Calculated properties

monoclinic Pt3S2Se4 (C2/m), -2.4% biaxial (001) strain at constant perpendicular cell length / PBE0 / theoretical E_g (direct): 0.639 eV
W3MoSe7Te (P3m1), +2% uniaxial strain along [1-100] / PBE0@PBE / theoretical E_g (direct): 2.202 eV
monoclinic CuAlSb2P2 (C2), same cell size and shape as CuAlAs2P2 / GGA-PBEsol (remark: doubtful: the gap is so narrow that the bands may be crossed or inverted) / theoretical E_g (direct): 0.643 eV
trigonal ordered CdS0.5Te0.5 (P3m1) / HSE / theoretical E_g (direct): 0.683 eV